First-principles data

r2SCAN+rVV10 gives the reaction MoO2Cl2 → MoO2Cl* + Cl* at a full inhibitor layer of aniline (bound by aniline → C6H6N* + ½ H2; 3.7 per nm²) on clean (110) surface of copper (1.08 nm² cell) (remark: an inhibitor lifts off the surface, over an unknown barrier; includes a rearrangement of the surface; the inhibitors move aside, over an unknown barrier) a reacting Mo-Cl distance at the transition state of 3.19 Å, a reacting Mo-Cu distance at the transition state of 3.24 Å and a reacting Cl-Cu distance at the transition state of 2.17 Å.
r2SCAN+rVV10 predicts that the reaction MoCl5 → MoCl4* + Cl* at a full inhibitor layer of 1,2-ethanedithiol (bound by ethanedithiol → C2H5S2* + ½ H2; 3.4 per nm²) on TiN(100) (clean surface) (1.78 nm² cell) (remark: other bonds change too; the inhibitors move aside, over an unknown barrier; the reference layer relaxed to a lower form) has a reacting Mo-Cl distance at the transition state of 3.56 Å and a reacting Cl-Ti distance at the transition state of 2.32 Å.
r2SCAN+rVV10 gives the reaction MoCl5 → MoCl4* + Cl* at a full inhibitor layer of butylsilane (bound by SiH3(nBu) → SiC4H11* + ½ H2; 4.7 per nm²) on clean (110) surface of tungsten (1.48 nm² cell) (remark: other bonds change too; the inhibitors move aside, over an unknown barrier) a reacting Mo-Cl distance at the transition state of 3.39 Å, a reacting Mo-W distance at the transition state of 2.86 Å and a reacting Cl-W distance at the transition state of 2.39 Å.
r2SCAN+rVV10 predicts that the reaction MoCl5 → MoCl4* + Cl* at a full inhibitor layer of butyltrihydroxysilane (bound by Si(nBu)(OH)3 → SiC4H11O3* + ½ H2; 5.2 per nm²) on clean (110) surface of molybdenum (1.54 nm² cell) (remark: includes a rearrangement of the surface; the inhibitors move aside, over an unknown barrier; the reference layer relaxed to a lower form) has a reacting Mo-Cl distance at the transition state (shorter of two) of 2.48 Å, a reacting Mo-Cl distance at the transition state (longer of two) of 2.78 Å and a reacting Mo-Mo distance at the transition state of 3.26 Å.